Computed values

DFT-PBEsol gives ScGa2Al3N6 [Cm] a theoretical density of 4.257 g cm⁻³, an avg. NN distance r_NN of 1.919 angstrom, an a-axis length of 11.66 angstrom, a b lattice parameter of 3.195 angstrom, a length of lattice vector c of 7.541 angstrom and an interaxial angle β in the conventional cell of 104.0 °. DFT (LDA) predicts that Zr2PtNiSi4 [Pm] has a theoretical density of 7.292 g cm⁻³, an avg. NN distance r_NN of 2.415 angstrom, an a-axis length of 5.467 angstrom, a b lattice parameter of 3.672 angstrom, a length of lattice vector c of 6.223 angstrom and an interaxial angle β in the conventional cell of 90.05 °.